We ran r2SCAN on CuAuGa2O4 (space group P-6m2) and found that its K$_{0}$ is 177 GPa.
When RaSr2Bi2 (space group P-3m1) is calculated with r2SCAN+rVV10, the average volume of radium atoms by Bader partitioning is 37.6 Å3, the average volume of strontium atoms by Bader partitioning is 24.9 Å3 and the average volume of bismuth atoms by Bader partitioning is 70.5 Å3.
When tetragonal CaCdMnF$_{6}$ (space group P4$_{2}$nm, No. 102) is calculated with HSE06, the calculated bandgap energy is 4.0 eV.
When Mg7In5 (space group C2/m) is calculated with r2SCAN, the n(In 5s) per atom summed over filled states is 1.5, the indium 5s band centre (filled states only, Fermi level at zero) is -5.28 eV, the n(In 5p) per atom summed over filled states is 2.8 and the indium 5p band centre (filled states only, Fermi level at zero) is -2.93 eV.